V_O with H and F added, near the amorphous SiO₂/amorphous InGaZnO₄ interface, in the amorphous InGaZnO₄, 0.8 Å away from interface 1 by hybrid DFT (HSE06) (remark: one site in one model; a lower structure may be missing; not checked against measurements) => passivation energy relative to H₂ and F₂ molecular reservoirs (negative = exothermic), EF at midgap of amorphous InGaZnO₄ -4.98 eV, passivation reaction energy (negative if exothermic) from HF (Fermi level at mid-gap of amorphous InGaZnO4) -2.08 eV